Calculated properties

Q: What does optB88-vdW//rev-vdW-DF2 give for the reaction RhCp(CO)2* + O* → Rh(cyclo[CCHCHCHCH])(CO)2* + OH* on Rh(211) precovered with 7.9 O per nm² (1.78 nm² cell) (remark: the same calculation in rev-vdW-DF2 missed its lab check on clean surfaces' barriers; the barrier may be too high, as the path starts above the reactants' lowest state; the layer rearranges into a higher form than its reference, and a lower one may exist; the clean surface's cell may differ in width)?
A: The ΔΔE_TS (covered − clean, each vs. gas phase) is 3.55 eV.

Q: What does r2SCAN+rVV10//rev-vdW-DF2 give for the reaction N2O* → NO* + N* on Ru(0001) precovered with 1.9 (MeCp) per nm² (1.59 nm² cell) (remark: the same calculation in rev-vdW-DF2 missed its lab check on clean surfaces' barriers; the clean surface's value is doubtful; the clean surface's cell may differ in width)?
A: The ΔΔE_TS (covered − clean, each vs. gas phase) is -0.03 eV.

Q: What does RPBE//rev-vdW-DF2 give for the reaction N2H4* → NH2NH* + H* on Mo(110) precovered with 2.3 acac per nm² (1.75 nm² cell, acac: acetylacetonate) (remark: the layer has a lower arrangement that the search missed; the clean surface's cell may differ in width)?
A: The ΔΔE_TS (covered − clean, each vs. gas phase) is 0.61 eV.

Task: estimate the optB88-vdW//rev-vdW-DF2 result for the reaction Ir(MeCp)(cod)* → Ir(MeCp)* + cod* on Ir(211) precovered with 1.1 (MeCp) per nm² (1.82 nm² cell, cod: 1,5-cyclooctadiene) (remark: the same calculation in rev-vdW-DF2 missed its lab check on clean surfaces' barriers; DFT didn't follow the whole path; it binds differently on the clean surface; the clean surface's value is doubtful).
Answer: ΔΔE_TS (covered − clean, each vs. gas phase) 0.73 eV

Q: What does optB88-vdW//rev-vdW-DF2 give for the reaction C6H6* → cyclo[CCHCHCHCHCH]* + H* on Ru/Si-terminated CsCl-type RuSi(110) precovered with 14.4 Si per nm² (0.97 nm² cell) (remark: the same calculation in rev-vdW-DF2 missed its lab check on clean surfaces' barriers; it binds differently on the clean surface)?
A: The ΔΔE_TS (covered − clean, each vs. gas phase) is 0.34 eV.